Compound  Symmetry  Method  ΔEf [eV/atom]
Pd3Pt3NiSn  Amm2  DFT (PBEsol)  -0.22